β-Si3N4(0001) with 6.0 NH2 and 6.0 NH per nm², band of the scissor of NH2 bonded to two Si (one mode per cell) at the reacting site before the step N-MoCl4* + NH3 → N-MoCl3(NH2)* + HCl (earlier: MoCl5 binds at N-H and loses Cl as HCl; one surface proton had also moved), 1.5 nm² cell
functional: DFT-PBEsol
remark: not checked against measurements
absolute IR intensity A per cell (E-field perpendicular to the surface): 15 km/mol

ferroelectric Pca2_1 Hf0.5Zr0.5O2(001) film sandwiched between Pt(111) electrodes under short-circuit conditions, 8 cation planes thick, ordered alloy, fcc Pt strained to fit the film, abrupt single-domain model, polarization counted from cubic fluorite, polarized from bottom to top, with one O moved from the film's outermost layer into the electrode at the bottom interface, one per 53 Å², neutral cell
functional: LDA on r2SCAN+rVV10 geometries
remark: not checked against measurements; the electrode is strained by up to 5.7%; an electrode reconstructed; an unfinished lab check has two electrodes in the wrong order
E(O moved into electrode) − E(O on its original site): 3.14 eV

Sn at the Σ9 (221)[1-10] symmetric tilt grain boundary in bcc Mo, substituting for Mo 2.7 Å from the boundary plane, one solute atom per 0.89 nm²
functional: DFT-r2SCAN
remark: this method missed its lab check
energy change on moving the solute from a substitutional site in bulk Mo to the segregation site: -0.54 eV

surface reaction CH3NH_ads → CH2NH_ads + H_ads on single-crystal W(110)
functional: rev-vdW-DF2
remark: not checked against measurements
ΔE of reaction with adsorbates at infinite separation: -0.68 eV

the gas-phase reaction Zr(NHMe)(OMe)3 → Zr(OMe)3 + NHMe
functional: a collision-limit estimate on r2SCAN-D4//PBE0-D3(BJ)
remark: not checked against measurements
log10 of an upper bound on the high-pressure rate constant in s⁻¹ at 200 °C: -19.4
log10 of an upper bound on the high-pressure rate constant in s⁻¹ at 300 °C: -12.6
log10 of an upper bound on the high-pressure rate constant in s⁻¹ at 400 °C: -7.8

gas-phase dissociative ionization e⁻ + Si(CH2tBu)Cl3 → SiCl3 + CH2tBu⁺ (rearranged) + 2 e⁻
functional: ωB97M-V//ωB97X-D3(BJ)
remark: not checked against measurements
thermochemical threshold Eth(0 K): 10.31 eV

wurtzite AlN doped with 33.3% Gd on the cation sites, (0001) film, 0% biaxial strain, one Al32Gd16N48 SQS, lowest-barrier unconstrained switching path found, 48 f.u.
functional: DFT-PBEsol
remark: not checked against measurements
transition-state energy for polarization switching, relative to the initial polar state: 26.9 meV per formula unit

polar orthorhombic (Pca21) HfO2 with Ca on 6.25% of the cation sites and compensating vacancies on 3.12% of the O sites, coherently strained (001) film, -2% biaxial, disorder represented by one Hf30Ca2O62 quasirandom cell, single ferroelectric domain, 1-axis long, 3-axis parallel to the fluorite-referenced polarization
functional: r2SCAN+rVV10
e33 (clamped-ion): 0.57 C/m2
e33^int: -1.28 C/m2
clamped-ion elastic modulus C33: 453 GPa

amorphous InGaZnO4 (cooled at 3 K/ps), O atom (bonded to 2 In, 1 Ga and 1 Zn; 3.31 Å from the defect) at interstitial H (charge -1; as H on metal; nearest metals Zn at 1.6 Å, In at 1.8 Å, In at 3.4 Å, In at 3.4 Å and Zn at 3.4 Å)
functional: DFT-r2SCAN
remark: not checked against measurements; a learned potential made the glass; usually not the lowest form at this charge; includes a lasting rearrangement of the glass; without the cell's charged background, about 0.2 eV higher per unit of positive charge; with the core hole its sign may differ
initial-state O 1s binding energy relative to the average for oxygen in the defect-free film: 0.06 eV
O 1s binding energy shift in the initial-state approximation, relative to the same atom without the defect: 0.26 eV

the reaction CH2CH2OH* → CH2CHOH* + H* on Pt(111)
functional: optB88-vdW//rev-vdW-DF2
remark: the same calculation in rev-vdW-DF2 missed its lab check
energy barrier for the surface reaction from the adsorbed initial state: 0.51 eV

methylated amorphous SiO2 (a model of SiOCH), with 2.8 Si-CH3 and 1.4 OH per nm², reaction O-H* + SiMe2(nBu)(NMe2) → O-SiMe2(nBu)* + HNMe2 (SiMe2(nBu)(NMe2) = butyl(dimethylamino)dimethylsilane), 1.45 nm² cell, gas at 10 Pa
functional: transition-state theory on optB88-vdW//r2SCAN+rVV10
remark: r2SCAN+rVV10 missed its lab check on sticking probabilities; one patch of a glass that a learned potential made; the slab may have a lower form
log10(net TOF / s⁻¹) at 150 °C, without competing reactions: 3.7
log10(net TOF / s⁻¹) at 250 °C, without competing reactions: 2.6
log10(net TOF / s⁻¹) at 350 °C, without competing reactions: 1.6
log10(net TOF / s⁻¹) at 450 °C, without competing reactions: 0.8

H/Si(110) (H-capped everywhere but the reacting site), band of the umbrella of SiH3 bonded to Ge (2 modes per cell) at the reacting site after the step Si2H6(g) → SiH3* + SiH3* (at two bonded surface atoms (bare Ge and bare Ge)), in-plane cell area of 1.3 nm²
functional: rev-vdW-DF2
remark: not checked against measurements; the product may have lower forms
absolute IR intensity A per cell (E-field perpendicular to the surface): 170 km/mol

TiN (100), bare, inhibitor layer of ethanol (bound by EtOH → C2H5O* + ½ H2), inhibitor coverage 0.6 nm⁻² (molecules), 1.78 nm² cell
functional: r2SCAN+rVV10
mean d(O-Ti) of the bonds to the surface: 1.84 Å
mean Bader charge of the largest adsorbed fragment of a molecule: -0.61 e
μ_cell(inhibited) − μ_cell(uninhibited), positive for the positive end outward: -0.04 e Å

the gas-phase dissociation GaMe3(SMe2) → GaMe2(SMe2) + CH3
functional: PBE0-D3(BJ)//ωB97X-D3(BJ)
remark: not checked against measurements
BDE at 0 K: 3.15 eV

slab model of the tetragonal Hf0.5Zr0.5O2 (112) surface (P42/nmc, free-standing, 8 cation layers), Miller indices referred to a 3.6 × 3.6 × 5.2 Å cell, alternating Hf and Zr planes, 3 HCl adsorbed per 37 Å² cell on each surface
functional: r2SCAN+rVV10
remark: not checked against measurements; it may have no barrier to the lower form; rough, as the bare film leaves this phase; only metastable
ΔE per adsorbed HCl with respect to the clean film (negative when adsorption is favored): -1.525 eV

NH* → H* + N* on NH-precovered Ru(0001) (9.8 NH/nm²), in-plane cell area 1.02 nm²
functional: harmonic transition-state theory on r2SCAN+rVV10//rev-vdW-DF2
remark: the same calculation in rev-vdW-DF2 missed its lab check on clean surfaces' barriers; the layer rearranges into a higher form than its reference, and a lower one may exist
log10 kf(200 °C) in s⁻¹: 1.9
log10 kf(300 °C) in s⁻¹: 3.9
log10 kf(400 °C) in s⁻¹: 5.4
log10 of the backward rate constant in site⁻¹ s⁻¹ at 300 °C and unit coverages: 6.1

gas-phase reaction SiMe(OMe)3 + HF → SiF(OMe)3 + CH4
functional: transition-state theory on CCSD(T)//PBE0-D3(BJ)
remark: not checked against measurements; the barrier from the reactants' complex may be much higher
decadic logarithm of the rate per molecule (s⁻¹) at T = 200 °C with 100 Pa of the co-reactant: -14.3
decadic logarithm of the rate per molecule (s⁻¹) at T = 300 °C with 100 Pa of the co-reactant: -11.4
decadic logarithm of the rate per molecule (s⁻¹) at T = 400 °C with 100 Pa of the co-reactant: -9.4

LaRu3Si2 [P6/mmm, no. 191], cell and coordinates from the r²SCAN meta-GGA
functional: DFT-r2SCAN
ρλ along the a axis at constant λ: 52.4 ×10⁻¹⁶ Ω m²
c-axis ρ₀λ figure of merit in the constant-mean-free-path approximation: 20.4 ×10⁻¹⁶ Ω m²
ρλ product (constant mean free path, from the direction-averaged conductivity): 34.4 ×10⁻¹⁶ Ω m²

KCu4Sb2 [R-3m], r2SCAN structure
functional: LAK + Boltzmann transport with a constant mean free path
remark: not checked against measurements
orbital contribution to the transverse MR ratio (3-axis avg., B·λ = 100 T·nm): 1.3 %
orbital contribution to the transverse MR ratio (3-axis avg., B·λ = 1000 T·nm): 46 %
three-axis-averaged longitudinal orbital magnetoresistance at Bλ = 100 T·nm: 1.1 %
three-axis-averaged longitudinal orbital magnetoresistance at Bλ = 1000 T·nm: 13 %

HF-mediated Si–O bond scission in the SiO2 model cluster Si(OH)3-OSiH3 in water, 1 further explicit water, etchant at 1 mol/L, associative path
functional: r2SCAN-D4/SMD//B3LYP-D4
remark: this method missed its lab check
Gibbs free energy of activation ΔG‡ at 25 °C for the greatest climb from the reactants or any previously reached minimum: 65.0 kJ mol⁻¹
log10 of the pseudo-first-order Eyring rate constant per bond in s⁻¹ at 25 °C and 1 mol/L etchant: 1.4

gas-phase dissociation Mo(NtBu)Br → Mo(NtBu) + Br
functional: B2GP-PLYP-D3(BJ)//ωB97X-D3(BJ)
remark: not checked against measurements; a ground state's spin is unsure; spin-contaminated
BDE at 0 K: 4.48 eV

the aqueous equilibrium [Ce(H2O)8]³⁺ + C3H2O4²⁻ ⇌ [Ce(C3H2O4)(H2O)8]⁺, ligand, in any protonation state: malonate
functional: ωB97M-V/SMD//B3LYP-D4 with no outer waters
remark: this method missed its lab check; the method's mean absolute error on like measurements is 8.1 log units
decadic logarithm of the complexation constant at 25 °C: 11.1
standard Gibbs free energy change for the reaction at 25 °C: -63.3 kJ mol⁻¹

gas-phase DEA reaction e⁻ + RuO → Ru + O⁻
functional: CCSD(T)//ωB97X-D3(BJ)
remark: not checked against measurements; some of this molecule's thresholds have a large triples correction; an atom's spin-orbit lowering may be too small
thermochemical threshold Eth(0 K): 3.45 eV

reaction TiF(OH)(g) + e⁻ → Ti(OH)⁻(g) + F(g)
functional: CCSD(T)//ωB97X-D3(BJ)
remark: not checked against measurements
thermochemical threshold Eth(0 K): 5.87 eV